Computed values

AgGaSnSe4 (I-4) | r2SCAN+rVV10 | occupation n_4d per Ag atom 9.8 | barycentre of the filled part of the Ag 4d band referenced to the valence band edge E<sub>v</sub> -2.96 eV | occupation n_4s per Ga atom 1.0 | barycentre of the filled part of the Ga 4s band referenced to the valence band edge E<sub>v</sub> -7.27 eV | occupation n_4p per Ga atom 1.8 | occupation n_5s per Sn atom 1.3
Zn<sub>2</sub>CuSrF<sub>8</sub> (Cmmm, no. 65) | r2SCAN+U | occupation n_3d per Cu atom 9.1 | barycentre of the filled part of the Cu 3d band referenced to the valence band edge E<sub>v</sub> -3.08 eV | occupation n_3d per Zn atom 10 | barycentre of the filled part of the Zn 3d band referenced to the valence band edge E<sub>v</sub> -3.56 eV | occupation n_2p per F atom 5.8 | barycentre of the filled part of the F 2p band referenced to the valence band edge E<sub>v</sub> -3.03 eV
Al<sub>2</sub>Sr<sub>3</sub>Ge<sub>3</sub> (Cmcm, no. 63) | r2SCAN | occupation n_3p per Al atom 2.1 | DOS-weighted average of E − E<sub>F</sub> over occupied Al 3p states -3.88 eV | occupation n_4s per Ge atom 1.5 | DOS-weighted average of E − E<sub>F</sub> over occupied Ge 4s states -8.26 eV | occupation n_4p per Ge atom 3.6 | DOS-weighted average of E − E<sub>F</sub> over occupied Ge 4p states -2.25 eV
WV<sub>2</sub>Nb<sub>8</sub> (C2/m, no. 12) | r2SCAN | occupation n_4d per Nb atom 4.3 | DOS-weighted average of E − E<sub>F</sub> over occupied Nb 4d states -1.81 eV | occupation n_3d per V atom 3.8 | DOS-weighted average of E − E<sub>F</sub> over occupied V 3d states -1.36 eV | occupation n_5d per W atom 4.9 | DOS-weighted average of E − E<sub>F</sub> over occupied W 5d states -1.96 eV
Cu<sub>4</sub>SrBa<sub>3</sub> (P3m1, no. 156) | r2SCAN+rVV10 | occupation n_5p per Ba atom 6.0 | DOS-weighted average of E − E<sub>F</sub> over occupied Ba 5p states -14.27 eV | occupation n_3d per Cu atom 9.9 | DOS-weighted average of E − E<sub>F</sub> over occupied Cu 3d states -3.03 eV
RuMoV (P4/nmm, no. 129) | r2SCAN | occupation n_3d per V atom 3.8 | DOS-weighted average of E − E<sub>F</sub> over occupied V 3d states -2.48 eV | occupation n_4d per Mo atom 5.2 | DOS-weighted average of E − E<sub>F</sub> over occupied Mo 4d states -2.74 eV | occupation n_4d per Ru atom 7.3 | DOS-weighted average of E − E<sub>F</sub> over occupied Ru 4d states -3.04 eV
AcLa<sub>3</sub>Rb<sub>4</sub>Te<sub>8</sub> (R-3m, no. 166) | r2SCAN+rVV10 | occupation n_4p per Rb atom 6.0 | barycentre of the filled part of the Rb 4p band referenced to the valence band edge E<sub>v</sub> -10.66 eV | occupation n_5d per La atom 1.8 | occupation n_4f per La atom 0.2 | barycentre of the filled part of the La 4f band referenced to the valence band edge E<sub>v</sub> -0.64 eV | occupation n_6d per Ac atom 1.9
C<sub>5</sub>H<sub>5</sub>BF<sub>3</sub>NO (P-1, no. 2) | r2SCAN+rVV10 | occupation n_2p per C atom 2.7 | barycentre of the filled part of the C 2p band referenced to the valence band edge E<sub>v</sub> -4.83 eV | occupation n_1s per H atom 0.7 | barycentre of the filled part of the H 1s band referenced to the valence band edge E<sub>v</sub> -6.59 eV | occupation n_2p per B atom 0.8 | barycentre of the filled part of the B 2p band referenced to the valence band edge E<sub>v</sub> -7.00 eV
AlInP<sub>2</sub>Se<sub>8</sub> (P222, no. 16) | r2SCAN+rVV10 | occupation n_5s per In atom 1.0 | barycentre of the filled part of the In 5s band referenced to the valence band edge E<sub>v</sub> -5.84 eV | occupation n_5p per In atom 1.6 | occupation n_3p per Al atom 1.6 | occupation n_3p per P atom 2.9 | occupation n_4p per Se atom 4.4
KErSnI6 (P312) | r2SCAN+rVV10 | occupation n_3p per K atom 6.0 | barycentre of the filled part of the K 3p band referenced to the valence band edge E<sub>v</sub> -13.30 eV | occupation n_5d per Er atom 1.8 | occupation n_5s per Sn atom 2.0 | barycentre of the filled part of the Sn 5s band referenced to the valence band edge E<sub>v</sub> -5.06 eV | occupation n_5p per Sn atom 1.6
Cd<sub>2</sub>SrCs<sub>2</sub>O<sub>4</sub> (C2/m, no. 12) | r2SCAN | occupation n_5p per Cs atom 5.9 | barycentre of the filled part of the Cs 5p band referenced to the valence band edge E<sub>v</sub> -7.82 eV | occupation n_4d per Cd atom 9.9 | barycentre of the filled part of the Cd 4d band referenced to the valence band edge E<sub>v</sub> -6.89 eV | occupation n_2p per O atom 5.3 | barycentre of the filled part of the O 2p band referenced to the valence band edge E<sub>v</sub> -1.16 eV
Y8NTe3S3 (R-3m) | r2SCAN+rVV10 | occupation n_5p per Te atom 4.5 | DOS-weighted average of E − E<sub>F</sub> over occupied Te 5p states -4.10 eV | occupation n_3p per S atom 4.5 | DOS-weighted average of E − E<sub>F</sub> over occupied S 3p states -5.51 eV